G0W0@ωB97X-D3(BJ)//ωB97X-D3(BJ) predicts that gaseous TiCl3 (name: titanium trichloride) (remark: not checked against measurements) has a binding energy of occupied level 1 (counted from the highest, with levels of like energy grouped) of 9.7 eV, a binding energy of occupied level 2 (counted from the highest, with levels of like energy grouped) of 12.0 eV, a binding energy of occupied level 3 (counted from the highest, with levels of like energy grouped) of 12.6 eV, a binding energy of occupied level 4 (counted from the highest, with levels of like energy grouped) of 12.6 eV, a binding energy of occupied level 5 (counted from the highest, with levels of like energy grouped) of 13.4 eV and a binding energy of occupied level 6 (counted from the highest, with levels of like energy grouped) of 13.9 eV.